First-principles data

| Formula | System | Functional | Remark | Defect charge q for the Fermi level at that of the electrode [e] | Bader electron transfer from the defect to the electrode |
|---|---|---|---|---|---|
| oxygen vacancy defect in a monoclinic-phase HfO2(010) capacitor with top and bottom TiN(001) electrodes and 7.5 more oxygen atoms per nm² | 7.1 angstrom from the electrode's outer atomic plane at interface no. 1, inside monoclinic HfO2, bonding partners 4 Hf, 9.4×10¹³ per square centimetre | LAK | one site in one model; only metastable here | 1 | 0.36 |